Computed values

We ran r²SCAN on SrAlSiH (P3m1) (temperature: 600, doping: 20) and found that its conductivity mass with 10²⁰ electrons per cm³ at 600 K is 0.36 mₑ, its complexity factor with 10²⁰ electrons per cm³ at 600 K is 6.7, its peak power factor with electrons at 600 K for 10 fs along the best axis is 58.9 μW/(cm K²), its conductivity mass with 10²⁰ holes per cm³ at 600 K is 0.71 mₑ, its complexity factor with 10²⁰ holes per cm³ at 600 K is 1.4 and its peak power factor with holes at 600 K for 10 fs along the best axis is 31.6 μW/(cm K²). We ran r²SCAN on SnKAs (No. 186) (temperature: 600, doping: 20) and found that its conductivity mass with 10²⁰ electrons per cm³ at 600 K is 0.29 mₑ, its complexity factor with 10²⁰ electrons per cm³ at 600 K is 6.0, its peak power factor with electrons at 600 K for 10 fs along the best axis is 64.6 μW/(cm K²), its conductivity mass with 10²⁰ holes per cm³ at 600 K is 0.51 mₑ, its complexity factor with 10²⁰ holes per cm³ at 600 K is 1.7 and its peak power factor with holes at 600 K for 10 fs along the best axis is 30.9 μW/(cm K²). We ran r²SCAN on UOBr₄ (No. 87) (temperature: 600, doping: 20) and found that its conductivity mass with 10²⁰ electrons per cm³ at 600 K is 15.55 mₑ, its complexity factor with 10²⁰ electrons per cm³ at 600 K is 0.2, its peak power factor with electrons at 600 K for 10 fs along the best axis is 18.4 μW/(cm K²), its conductivity mass with 10²⁰ holes per cm³ at 600 K is 7.09 mₑ, its complexity factor with 10²⁰ holes per cm³ at 600 K is 0.5 and its peak power factor with holes at 600 K for 10 fs along the best axis is 16.9 μW/(cm K²). We ran r²SCAN on 4H-SnS2 (P63mc) (temperature: 600, doping: 20) and found that its conductivity mass with 10²⁰ electrons per cm³ at 600 K is 0.46 mₑ, its complexity factor with 10²⁰ electrons per cm³ at 600 K is 3.4, its peak power factor with electrons at 600 K for 10 fs along the best axis is 38.9 μW/(cm K²), its conductivity mass with 10²⁰ holes per cm³ at 600 K is 1.73 mₑ, its complexity factor with 10²⁰ holes per cm³ at 600 K is 4.7 and its peak power factor with holes at 600 K for 10 fs along the best axis is 78.4 μW/(cm K²). When Y₂CF₂ (No. 166) (temperature: 600, doping: 20) is calculated with r²SCAN, the conductivity mass with 10²⁰ electrons per cm³ at 600 K is 0.61 mₑ, the complexity factor with 10²⁰ electrons per cm³ at 600 K is 4.6, the peak power factor with electrons at 600 K for 10 fs along the best axis is 63.8 μW/(cm K²), the conductivity mass with 10²⁰ holes per cm³ at 600 K is 2.97 mₑ, the complexity factor with 10²⁰ holes per cm³ at 600 K is 3.6 and the peak power factor with holes at 600 K for 10 fs along the best axis is 87.6 μW/(cm K²). When rutile tin dioxide (temperature: 600, doping: 20) is calculated with r²SCAN, the conductivity mass with 10²⁰ electrons per cm³ at 600 K is 0.27 mₑ, the complexity factor with 10²⁰ electrons per cm³ at 600 K is 0.8, the peak power factor with electrons at 600 K for 10 fs along the best axis is 6.1 μW/(cm K²), the conductivity mass with 10²⁰ holes per cm³ at 600 K is 1.81 mₑ, the complexity factor with 10²⁰ holes per cm³ at 600 K is 0.8 and the peak power factor with holes at 600 K for 10 fs along the best axis is 14.3 μW/(cm K²). We ran r²SCAN on Cu₂SiS₃ (No. 44) (temperature: 600, doping: 20) and found that its conductivity mass with 10²⁰ electrons per cm³ at 600 K is 0.49 mₑ, its complexity factor with 10²⁰ electrons per cm³ at 600 K is 3.4, its peak power factor with electrons at 600 K for 10 fs along the best axis is 96.4 μW/(cm K²), its conductivity mass with 10²⁰ holes per cm³ at 600 K is 1.05 mₑ, its complexity factor with 10²⁰ holes per cm³ at 600 K is 2.0 and its peak power factor with holes at 600 K for 10 fs along the best axis is 45.4 μW/(cm K²). When PbCsSb (No. 44) (temperature: 600, doping: 20) is calculated with r²SCAN, the conductivity mass with 10²⁰ electrons per cm³ at 600 K is 0.90 mₑ, the complexity factor with 10²⁰ electrons per cm³ at 600 K is 5.5, the peak power factor with electrons at 600 K for 10 fs along the best axis is 91.5 μW/(cm K²), the conductivity mass with 10²⁰ holes per cm³ at 600 K is 0.52 mₑ, the complexity factor with 10²⁰ holes per cm³ at 600 K is 5.5 and the peak power factor with holes at 600 K for 10 fs along the best axis is 125.2 μW/(cm K²).